Calculations on diffusion of the pair of substitutional Ru and a vacancy on Ni sites along the (011) twin boundary in MnP-type NiSi with DFT-r2SCAN (remark: not checked against measurements) yield a defect formation energy at the boundary minus that of the same defect in bulk NiSi of -0.25 eV.